Calculated properties

rev-vdW-DF2 predicts that the band of the umbrella of CH3 bonded to Sn (3 modes per cell) at the reacting site before the step O-SnMe3* + H2O → O-SnMe2(OH)* + CH4 (earlier: SnMe4 binds at O-H and loses Me as CH4) on a-InGaZnO4 (6.9 OH/nm²) (simulation cell of 1.2 nm²) (remark: not checked against measurements; one small patch, and a learned potential made the glass) has an out-of-plane IR intensity per cell of 2.5 km/mol.
r2SCAN+rVV10 gives the band of the bend of CH bonded to two O (mixed with the antisymmetric O-C stretch of CH bonded to two O; the higher in wavenumber of 2 such; one mode per cell) at the reacting site after the step O-Ru(C5H5)* + HCOOH → O-Ru(O2CH)* + CpH (earlier: RuCp2 binds at O-H and loses Cp as CpH) on hydroxylated α-cristobalite SiO2(101) (single silanols, 4.9 OH/nm²) (simulation cell of 1.6 nm²) (remark: not checked against measurements; the product may have lower forms) an out-of-plane IR intensity per cell of 0.1 km/mol.
r2SCAN+rVV10 predicts that the band of the bend of OH bonded to two Hf (the 3rd highest in wavenumber of 4 such; one mode per cell) at the reacting site after the step O-H* + RuCp2 → O-Ru(C5H5)* + CpH on hydroxylated monoclinic HfO2(-111) with terminal and bridging OH densities of 2.3 and 2.3 nm⁻² respectively (simulation cell of 1.3 nm²) (remark: not checked against measurements; the product may have lower forms) has an out-of-plane IR intensity per cell of 2.9 km/mol.
DFT-PBEsol gives the band of the antisymmetric Si-C stretch of CH3 bonded to Si (mixed with the Al-O stretch of OH bonded to two Al; rock of CH3 bonded to Si; 2 modes per cell) at the reacting site after the step O-H* + SiMe3(NMe2) → O-SiMe3* + HNMe2 on hydroxylated (0001) surface of α-Al2O3 at a bridging OH coverage of 15.3 nm⁻² (simulation cell of 1.4 nm²) (remark: not checked against measurements; the product may have lower forms; rough, from few k-points) an IIR per cell (in-plane, x + y) of 5.6 km/mol.
rev-vdW-DF2 predicts that the band of the symmetric C-H stretch of CH3 bonded to N (the lower in wavenumber of 2 such; one mode per cell) at the reacting site after the step Hf(NEtMe)4 → Hf(NEtMe)3* + NEtMe* on bare Ge(100), with buckled dimers (p(2×2)) (1.3 nm² cell) (remark: not checked against measurements; the product may have lower forms) has an out-of-plane IR intensity per cell of 36 km/mol.
r2SCAN+rVV10 gives the band of the bend of GeH bonded to three Si (2 modes per cell) at the reacting site before the step Cl* + H* → HCl(g) (at an adatom and the nearest rest atom (Si-Cl and Ge-H)) on otherwise clean Si(111)-2×2 with adatoms (simulation cell of 1.5 nm²) (remark: not checked against measurements) an out-of-plane IR intensity per cell of 0.0 km/mol.
r2SCAN+rVV10 gives the band of the C-O stretch of O bonded to C and two Mo (the lower in wavenumber of 2 such; one mode per cell) at the reacting site after the step W(CO)6 → W(CO)5* + CO* on clean (110) surface of molybdenum (simulation cell of 1.1 nm²) (remark: not checked against measurements; the product may have lower forms) an out-of-plane IR intensity per cell of 1.2 km/mol.
DFT-PBEsol predicts that the band of the rock of NH2 bonded to Si (4 modes per cell) at the reacting site after the step N-H* + SiMe3(NMe2) → N-SiMe3* + HNMe2 on amorphous Si3N4 with 4.3 NH2 and 4.3 NH per nm² (1.2 nm² cell) (remark: not checked against measurements; one small patch, and a learned potential made the glass; the product may have lower forms) has an out-of-plane IR intensity per cell of 1.8 km/mol.
DFT-PBEsol gives the band of the W-F stretch of F bonded to Ru and W (2 modes per cell) at the reacting site after the step WF4* → WF3* + F* (earlier: WF6 dissociates at its bond to F, then the fragment gives F to the face) on clean (0001) surface of ruthenium (simulation cell of 1.0 nm²) (remark: not checked against measurements; the product may have lower forms) an out-of-plane IR intensity per cell of 1.6 km/mol.